{"formula": "VSn2PtTe8", "sg": "P3m1", "xc": "rev-vdW-DF2", "volume [Å³ per atom]": 28}
{"formula": "C16H4Cl4N4", "sg": "P-1", "case": "+1% biaxial strain in the (010) plane", "xc": "GW (G0W0@HSE06)", "calculated band gap [eV]": 3.4}